Si(100)-(2×1) slab fully H-capped at the dimers, one H per dimer atom, etch step (*Si)SiF3 → *SiF + SiF2(g) (SiF2 leaving; once the site has reacted with 2 HF), 1.18 nm² surface cell by transition-state theory on r2SCAN+rVV10 (remark: this method missed its lab check on barriers) => log10 of the rate coefficient for barrier crossing in s⁻¹ at 25 °C -23.4, log10 of the rate coefficient for barrier crossing in s⁻¹ at 250 °C -7.6, log10 of the rate coefficient for barrier crossing in s⁻¹ at 600 °C 0.9